DFT results

According to HSE06 on r²SCAN geometries, a Ga atom (bonded to 4 O; 3.20 Å from the defect) at interstitial H (charge -1; as a hydroxyl; nearest metals Ga at 2.4 Å, Zn at 2.6 Å, Zn at 2.7 Å, Zn at 3.1 Å and Ga at 3.2 Å) in a-Ga-Zn-O (cation ratio Ga:Zn = 2:1) (remark: such values missed their lab check; a learned potential made the glass; metals trap two of the electrons) has a C_Q (e²qQ/h) of ⁷¹Ga of 12.0 MHz. At the LAK on r²SCAN geometries level, a Ga atom (bonded to 5 O; 3.04 Å from the defect) at interstitial H (charge -1; as H on metal; nearest metals Ga at 1.7 Å, In at 1.9 Å, Ga at 3.0 Å, Ga at 3.3 Å and In at 3.3 Å) in a-In-Ga-O (cation ratio In:Ga = 1:2) (remark: such values missed their lab check; a learned potential made the glass; usually not the lowest form at this charge) shows a C_Q (e²qQ/h) of ⁷¹Ga of 15.6 MHz. According to HSE06 on r²SCAN geometries, a Ga atom (bonded to 4 O; 3.75 Å from the defect) at interstitial H (charge -1; as H on metal; nearest metals Ga at 1.6 Å, Ga at 2.3 Å, Ga at 2.4 Å, Ga at 2.8 Å and Ga at 3.0 Å) in a-In-Ga-O (cation ratio In:Ga = 1:5) (remark: such values missed their lab check; a learned potential made the glass; usually not the lowest form at this charge) has a C_Q (e²qQ/h) of ⁷¹Ga of -21.8 MHz. At the LAK on r²SCAN geometries level, a Ga atom (bonded to 4 O at 1.82 to 1.89 Å) (the higher in coupling of 2 such) in amorphous indium gallium zinc oxide with an atomic ratio of In:Ga:Zn = 1:4:1 (undefected host, quenched structure no. 6) (remark: such values missed their lab check; a learned potential made the glass) shows a C_Q (e²qQ/h) of ⁷¹Ga of -16.8 MHz. At the r²SCAN with semicore states level, a Ga atom (bonded to 4 O at 1.84 to 1.90 Å) in amorphous indium gallium zinc oxide with an atomic ratio of In:Ga:Zn = 2:3:1 (undefected host, quenched structure no. 4) (remark: such values missed their lab check; a learned potential made the glass) shows a C_Q (e²qQ/h) of ⁷¹Ga of 14.0 MHz. According to LAK on r²SCAN geometries, a Ga atom (bonded to 5 O at 1.90 to 2.01 Å) in a-Ga-Zn-O (cation ratio Ga:Zn = 5:1) (undefected host, quenched structure no. 8) (remark: such values missed their lab check; a learned potential made the glass) has a C_Q (e²qQ/h) of ⁷¹Ga of 6.6 MHz. At the r²SCAN with semicore states level, a Ga atom (bonded to 4 O at 1.79 to 1.94 Å) in amorphous Ga-Zn oxide (Ga:Zn = 1:1) (defect-free, quenched sample 6) (remark: such values missed their lab check; a learned potential made the glass) shows a C_Q (e²qQ/h) of ⁷¹Ga of 18.8 MHz. At the HSE06 on r²SCAN geometries level, a Ga atom (bonded to 4 O; 3.95 Å from the defect) at an O vacancy holding one H (charge +1; as H on metal; the missing O was bonded to 3 Ga; nearest metals Ga at 1.7 Å, Ga at 1.9 Å, Ga at 2.8 Å, Ga at 2.9 Å and Ga at 3.2 Å) in amorphous-phase Ga2O3 (remark: such values missed their lab check; a learned potential made the glass) shows a C_Q (e²qQ/h) of ⁷¹Ga of 17.8 MHz. According to LAK on r²SCAN geometries, a Ga atom (bonded to 4 O; 3.78 Å from the defect) at an O vacancy holding two H (charge +2; as one H on metal and a hydroxyl; the missing O was bonded to 4 Zn; nearest metals Zn at 1.8 Å, Zn at 1.9 Å, Zn at 2.1 Å, Zn at 2.4 Å and Zn at 3.4 Å) in a-Ga-Zn-O (cation ratio Ga:Zn = 1:2) (remark: such values missed their lab check; a learned potential made the glass) has a C_Q (e²qQ/h) of ⁷¹Ga of 22.0 MHz. At the LAK on r²SCAN geometries level, a Ga atom (with a share of the trapped electrons; neighbours O at 1.85, 1.89 and 1.92 Å; nearest metal Zn at 2.47 Å; 4.17 Å from the defect) at interstitial H (charge -1; as a hydroxyl; nearest metals Zn at 2.4 Å, Ga at 2.4 Å, Zn at 2.5 Å, Zn at 2.7 Å and Zn at 2.7 Å) in a-Ga-Zn-O (cation ratio Ga:Zn = 1:5) (remark: such values missed their lab check; a learned potential made the glass; metals trap two of the electrons, and in HSE06 such forms are almost never as stable as charge +1; includes a lasting rearrangement of the glass) shows a C_Q (e²qQ/h) of ⁷¹Ga of -19.4 MHz and a quadrupolar asymmetry parameter ηQ of 0.55. According to DFT (r2SCAN), a Ga atom (with a share of the trapped electrons; neighbours O at 1.86, 1.88 and 1.91 Å; nearest metal In at 2.76 Å; 1.31 Å from the defect) at an O vacancy with one H 3.9 Å away (charge -1; as H on metal; the missing O was bonded to 2 Ga and 1 Zn; the metals nearest to the vacant site are Ga at 1.3 Å, Ga at 2.1 Å, In at 2.1 Å, Ga at 3.3 Å and Ga at 3.4 Å) in amorphous In-Ga-Zn oxide (In:Ga:Zn = 1:2:1) (remark: such values missed their lab check; a learned potential made the glass; metals trap two of the electrons, and in HSE06 such forms are almost never as stable as charge +1) has a C_Q (e²qQ/h) of ⁷¹Ga of -13.6 MHz and a quadrupolar asymmetry parameter ηQ of 0.64. According to LAK on r²SCAN geometries, a Ga atom (bonded to 5 O; 2.29 Å from the defect) at an O vacancy (charge 0; the missing O was bonded to 2 In and 2 Ga; nearest metals In at 1.8 Å, Ga at 1.8 Å, In at 2.1 Å, Ga at 2.3 Å and Ga at 3.7 Å) in amorphous In-Ga oxide (In:Ga = 2:1) (remark: such values missed their lab check; a learned potential made the glass) has a C_Q (e²qQ/h) of ⁷¹Ga of 16.9 MHz. According to LAK on r²SCAN geometries, a Ga atom (with a share of the trapped electrons; neighbours O at 1.87, 1.97 and 2.04 Å; nearest metal Ga at 2.54 Å; 3.99 Å from the defect) at an O vacancy holding one H (charge -1; as H on metal; the missing O was bonded to 2 In and 2 Ga; nearest metals Ga at 1.9 Å, In at 2.1 Å, In at 2.2 Å, Ga at 2.3 Å and Ga at 3.6 Å) in a-In-Ga-O (cation ratio In:Ga = 1:1) (remark: such values missed their lab check; a learned potential made the glass; metals trap two of the electrons, and in HSE06 such forms are almost never as stable as charge +1) has a C_Q (e²qQ/h) of ⁷¹Ga of -31.6 MHz and a quadrupolar asymmetry parameter ηQ of 0.79. According to HSE06 on r²SCAN geometries, a Ga atom (bonded to 4 O; 3.28 Å from the defect) at an O vacancy holding two H (charge 0; as two H on metals; the missing O was bonded to 1 In and 2 Zn; nearest metals Zn at 2.0 Å, In at 2.0 Å, Zn at 2.3 Å, In at 3.2 Å and Ga at 3.5 Å) in amorphous indium gallium zinc oxide with an atomic ratio of In:Ga:Zn = 3:1:2 (remark: such values missed their lab check; a learned potential made the glass) has a C_Q (e²qQ/h) of ⁷¹Ga of 20.4 MHz. At the LAK on r²SCAN geometries level, a Ga atom (bonded to 5 O; 3.65 Å from the defect) at an O vacancy holding one H (charge -1; as H on metal; the missing O was bonded to 2 In and 2 Ga; nearest metals Ga at 1.6 Å, In at 2.1 Å, Ga at 2.2 Å, In at 2.8 Å and Zn at 3.4 Å) in amorphous indium gallium zinc oxide with an atomic ratio of In:Ga:Zn = 3:2:1 (remark: such values missed their lab check; a learned potential made the glass; it may ionize in a larger cell; metals trap two of the electrons, and in HSE06 such forms are almost never as stable as charge +1; the sign means little, as η is near 1) shows a C_Q (e²qQ/h) of ⁷¹Ga of -6.3 MHz. According to DFT (r2SCAN), a Ga atom (bonded to 5 O; 2.34 Å from the defect) at interstitial H (charge +1; as a hydroxyl; nearest metals Ga at 2.3 Å, Zn at 2.4 Å, Zn at 2.5 Å, Zn at 2.5 Å and Ga at 2.9 Å) in low-density amorphous InGaZnO4 (5.53 g/cm³) (remark: such values missed their lab check; a learned potential made the glass) has a C_Q (e²qQ/h) of ⁷¹Ga of 14.6 MHz and a quadrupolar asymmetry parameter ηQ of 0.28.